Simulation summary

triclinic C17H12ClNO in P-1; r2SCAN+rVV10; Vzz at the O nucleus: -15.1 ×10²¹ V/m²; ηQ(O): 0.32; O NQCC (absolute value): 9.34 MHz; highest O NQR frequency: 2.75 MHz; Vzz at the N nucleus: -6.86 ×10²¹ V/m²; ηQ(N): 0.42
CaNi2In5 in Immm; r2SCAN meta-GGA; Vzz at the Ca nucleus: 1.55 ×10²¹ V/m²; ηQ(Ca): 0.29; Ca NQCC (absolute value): 1.53 MHz; highest Ca NQR frequency: 0.325 MHz; Vzz at the Ni nucleus: 0.64 ×10²¹ V/m²; ηQ(Ni): 0.59
rhombohedral Y2Ru3Si in R-3m; r2SCAN meta-GGA; Vzz at the Y nucleus: 1.38 ×10²¹ V/m²; ηQ(Y): 0.00; Vzz at the Ru nucleus: -9.00 ×10²¹ V/m²; ηQ(Ru): 0.77; Ru NQCC (absolute value): 100 MHz; highest Ru NQR frequency: 27.5 MHz
cubic Mn3Ni20P6 in Fm-3m; r2SCAN meta-GGA; Vzz at the P nucleus: 1.69 ×10²¹ V/m²; ηQ(P): 0.00